DFT results

Within r²SCAN, Al diffusion along the coincidence interface of Ru(0001) with N-terminated TiN(111) (16:13 coincidence cell, rotation angle 13.9°, TiN strained by 0.3% and 0.3%) (remark: this method missed its lab check; an idealized interface) is found to have an energy of the segregated solute minus that at its most stable site in bulk Ru of -0.86 eV.